| Compound | Space group | Case | Method | Density of states N(E) averaged over approximately EF ± 0.4 eV [states/eV per atom] |
|---|---|---|---|---|
| corundum-type Ti2O3 | R-3c | Cd substituting for Ti, 1 in 16 | HSE06 hybrid DFT | 0.019 |
| VMoRu | P4/nmm | Cr substituting for V, 1 in 8 | r2SCAN meta-GGA | 0.740 |
| WCoGe2Si2 | P4/mmm | Ga substituting for Si, 25% Ga | HSEsol+SOC | 0.152 |
| LaCuO3 | R-3c | As substituting for Cu, 25% As | HSE03 | 0.200 |
| Au7Rh | Fm-3m | - | HSE06 hybrid DFT | 0.418 |
| Al3Au7La2 | P2/m | neutral gold vacancy (site 5 of 5), 24-atom simulation cell | HSE06 hybrid DFT | 0.402 |
| A15 Nb3Al | Pm-3n | Y substituting for Nb, 1 in 24 | HSE06 hybrid DFT | 0.824 |
| Al4CuNiRu2 | Cm | - | r2SCAN+rVV10 | 0.324 |